Simulation summary

crystal, functional, remark, result
(11-25) twin boundary in WC-type TaN, r2SCAN, not checked against measurements, "Griffith work of fracture to the crystal's plain, relaxed surfaces 4.60 J/m^2; bulk cleavage energy on the grain boundary planes 7.61 J/m^2"
Σ11 (332)[1-10] symmetric tilt grain boundary in rock-salt TaC, r2SCAN, not checked against measurements; a lower structure may exist, "Griffith work of fracture to the crystal's plain, relaxed surfaces 5.58 J/m^2"
(201) symmetric tilt boundary about the [010] axis in rutile-phase TiO2, r2SCAN, not checked against measurements; may depend on the cell's size, "Griffith work of fracture to the crystal's plain, relaxed surfaces 1.18 J/m^2"
Σ3 [1-10] asymmetric tilt grain boundary with boundary planes (774) and (558) in bcc W, r2SCAN, not checked against measurements, "Griffith work of fracture to the crystal's plain, relaxed surfaces 5.25 J/m^2; bulk cleavage energy on the grain boundary planes 7.77 J/m^2"
the (013) twin boundary in monoclinic HfO2, r2SCAN, not checked against measurements; a lower structure may exist; may depend on the cell's size, "Griffith work of fracture to the crystal's plain, relaxed surfaces 2.27 J/m^2"
the Σ13 (431)[-111] symmetric tilt grain boundary in fcc Au, r2SCAN, not checked against measurements; may depend on the cell's size, "Griffith work of fracture to the crystal's plain, relaxed surfaces 1.71 J/m^2"
Σ21 (111) twist grain boundary in fcc Ag, r2SCAN, not checked against measurements, "Griffith work of fracture to the crystal's plain, relaxed surfaces 1.63 J/m^2; bulk cleavage energy on the grain boundary planes 1.84 J/m^2"
the Σ7 (111) twist grain boundary in diamond-cubic Si, r2SCAN, not checked against measurements; may depend on the cell's size, "Griffith work of fracture to the crystal's plain, relaxed surfaces 2.52 J/m^2"
Σ57 (227)[1-10] symmetric tilt grain boundary in fcc Rh, r2SCAN, not checked against measurements, "Griffith work of fracture to the crystal's plain, relaxed surfaces 4.25 J/m^2; bulk cleavage energy on the grain boundary planes 5.43 J/m^2"
Σ25 (430)[001] symmetric tilt grain boundary in diamond-cubic C, r2SCAN, not checked against measurements, "Griffith work of fracture to the crystal's plain, relaxed surfaces 7.66 J/m^2; bulk cleavage energy on the grain boundary planes 11.44 J/m^2"
(012) TB in monoclinic ZrO2, r2SCAN, not checked against measurements; a lower structure may exist; may depend on the cell's size, "Griffith work of fracture to the crystal's plain, relaxed surfaces 1.91 J/m^2"
the (20-25)[1-210] symmetric tilt grain boundary in hcp Os, r2SCAN, not checked against measurements; a lower structure may exist; may depend on the cell's size, "Griffith work of fracture to the crystal's plain, relaxed surfaces 5.89 J/m^2"
WC(11-25) twin GB (WC prototype), r2SCAN, not checked against measurements, "Griffith work of fracture to the crystal's plain, relaxed surfaces 5.63 J/m^2; bulk cleavage energy on the grain boundary planes 9.56 J/m^2"
(541) symmetric tilt boundary in a Σ21 [-111] bicrystal of fcc Al, r2SCAN, not checked against measurements, "Griffith work of fracture to the crystal's plain, relaxed surfaces 1.64 J/m^2; bulk cleavage energy on the grain boundary planes 2.24 J/m^2"
the Σ5 (670)/(9-20)[001] asymmetric tilt grain boundary in fcc Ir, r2SCAN, not checked against measurements, "Griffith work of fracture to the crystal's plain, relaxed surfaces 4.70 J/m^2; bulk cleavage energy on the grain boundary planes 6.52 J/m^2"
(221) twin boundary in MnP-type NiSi, r2SCAN, not checked against measurements; a lower structure may exist, "Griffith work of fracture to the crystal's plain, relaxed surfaces 2.74 J/m^2"
(32-52) twin boundary in WC-type MoP, r2SCAN, not checked against measurements, "Griffith work of fracture to the crystal's plain, relaxed surfaces 3.28 J/m^2; bulk cleavage energy on the grain boundary planes 4.96 J/m^2"
Σ43 (761)[-111] symmetric tilt grain boundary in bcc Nb, r2SCAN, not checked against measurements, "Griffith work of fracture to the crystal's plain, relaxed surfaces 3.92 J/m^2; bulk cleavage energy on the grain boundary planes 4.65 J/m^2"
Σ79 (10 7 3)[-111] symmetric tilt grain boundary in fcc Cu, r2SCAN, not checked against measurements, "Griffith work of fracture to the crystal's plain, relaxed surfaces 2.78 J/m^2; bulk cleavage energy on the grain boundary planes 3.76 J/m^2"
[1-100]-tilt (22-45) symmetric grain boundary in hexagonal close-packed zirconium, r2SCAN, not checked against measurements; r2SCAN puts another bulk phase lower; may depend on the cell's size; the boundary is a wide layer, "Griffith work of fracture to the crystal's plain, relaxed surfaces 3.19 J/m^2"
(77-5)/(-1 -1 11)[1-10] asymmetric tilt CSL boundary (Σ = 3) in B1-phase TiN, r2SCAN, not checked against measurements, "Griffith work of fracture to the crystal's plain, relaxed surfaces 2.66 J/m^2; bulk cleavage energy on the grain boundary planes 5.13 J/m^2"
(11-23)[1-100] symmetric tilt grain boundary in AlB2-type TiB2, r2SCAN, not checked against measurements, "Griffith work of fracture to the crystal's plain, relaxed surfaces 4.35 J/m^2; bulk cleavage energy on the grain boundary planes 7.59 J/m^2"
Σ17(410)[001] STGB in diamond-cubic Ge, r2SCAN, not checked against measurements, "Griffith work of fracture to the crystal's plain, relaxed surfaces 1.66 J/m^2; bulk cleavage energy on the grain boundary planes 2.23 J/m^2"
Σ9 (114)[1-10] symmetric tilt grain boundary in rock-salt HfN, r2SCAN, not checked against measurements, "Griffith work of fracture to the crystal's plain, relaxed surfaces 2.46 J/m^2; bulk cleavage energy on the grain boundary planes 4.25 J/m^2"